Crystal, Space group, System, Method, Result
rhombohedral V₂Co₃NiSi₆, R3m, "neutral missing Co atom (site 3 of 3), relative to the pure elements, supercell of 36 atoms", r2SCAN, energy of formation 2.4 eV
tetragonal Ta₅Pd(110) slab, P4/mmm, 7.0 Å thin film, r2SCAN, work function 4.6 eV